Q: What does r2SCAN+U shifted to the HSE06 gap give for LiAc2FeO6 in Fm-3m, no. 225?
A: The E_onset (direct absorption, α = 10/μm) is 3.23 eV, the α at 589 nm (direct transitions only) is 0.00 per μm and the photovoltaic efficiency limit of a 0.5 μm film from direct optical transitions is 4.4 %.

Q: What does r2SCAN+rVV10 shifted to the HSE06 gap give for Ca3PBr3 in I4132, no. 214?
A: The E_onset (direct absorption, α = 10/μm) is 3.47 eV, the α at 589 nm (direct transitions only) is 0.00 per μm and the photovoltaic efficiency limit of a 0.5 μm film from direct optical transitions is 4.4 %.

Task: estimate the r2SCAN+U shifted to the HSE06 gap result for MgCo2O4 in Fd-3m.
Answer: E_onset (direct absorption, α = 10/μm) 4.45 eV, α at 589 nm (direct transitions only) 0.00 per μm and photovoltaic efficiency limit of a 0.5 μm film from direct optical transitions 0.0 %

Q: What does r2SCAN+rVV10 shifted to the HSE06 gap give for Re2OCl8 in C2/m, no. 12?
A: The E_onset (direct absorption, α = 10/μm) is 1.82 eV, the α at 589 nm (direct transitions only) is 26 per μm and the photovoltaic efficiency limit of a 0.5 μm film from direct optical transitions is 31.3 %.

Task: estimate the r2SCAN shifted to the HSE06 gap result for AcFeIO6 in P312, no. 149.
Answer: E_onset (direct absorption, α = 10/μm) 1.47 eV and photovoltaic efficiency limit of a 0.5 μm film from direct optical transitions 20.1 %

Task: estimate the r2SCAN+U shifted to the HSE06 gap result for Rb2LiFeF6 in Fm-3m, no. 225.
Answer: E_onset (direct absorption, α = 10/μm) 6.19 eV, α at 589 nm (direct transitions only) 0.00 per μm and photovoltaic efficiency limit of a 0.5 μm film from direct optical transitions 0.0 %

Q: What does r2SCAN+U+rVV10 shifted to the HSE06 gap give for CrNpCl6 in C2/m, no. 12?
A: The E_onset (direct absorption, α = 10/μm) is 1.36 eV and the photovoltaic efficiency limit of a 0.5 μm film from direct optical transitions is 30.4 %.

Q: What does r2SCAN shifted to the HSE06 gap give for Mg6GeO8 in Fm-3m?
A: The E_onset (direct absorption, α = 10/μm) is 6.78 eV, the α at 589 nm (direct transitions only) is 0.00 per μm and the photovoltaic efficiency limit of a 0.5 μm film from direct optical transitions is 0.0 %.